InAlN2 [P3m1] (+1.5% biaxial strain in the (0001) plane) was studied in PBE0, where its calculated smallest direct gap equals 2.629 eV. Experiment gives Al0.5In0.5N (alloy, wurtzite, P63mc) an optical gap of 2.56 eV (film, sputtered on sapphire, degenerate n-type 10^20-10^21 cm-3, Burstein-Moss shifted). MoS₃SeSn [P3m1] was studied in r²SCAN+rVV10, where its density of states within about 0.2 eV of the Fermi level equals 0.259 states/eV per atom. Within GGA-PBE, layered LiNiO2 [R-3m] (+1.5% biaxial strain in the (0001) plane) (remark: doubtful: the average over energy may be far from the value at the Fermi level itself, and can even change the other way) is found to have a density of states within about 0.2 eV of the Fermi level of 0.606 states/eV per atom. Cs₄I₁₂SnZr [R3̄m] was studied in PET-MAD-S 1.6+D3(BJ) (machine-learned potential) (remark: without LO-TO splitting), where its highest zone-center phonon equals 202 cm⁻¹. Within GGA-PBEsol, AlInPSb [Pmm2] (-3% axial strain in the [001] direction) is found to have a lattice constant a of 4.248 Å, a lattice constant b of 4.319 Å, a lattice constant c of 5.828 Å, a density of 4.575 g/cm³, a mean distance to the nearest neighbour of 2.516 Å and a shortest distance from P to its first shell of neighbours of 2.432 Å. Within DFT-LDA, Y2Ru2GeSi [Pmn21] is found to have a density of states within about 0.4 eV of the Fermi level of 0.685 states/eV per atom. Within GGA-PBE, GaBAs2 [P-4m2] (remark: without LO-TO splitting) is found to have a highest zone-center phonon of 593 cm⁻¹. Mn6GaAgN2 [Fm-3m] was studied in PET-OMat-S (machine-learned potential), where its lowest optical phonon at the zone centre (negative if imaginary) equals 92.88 cm⁻¹.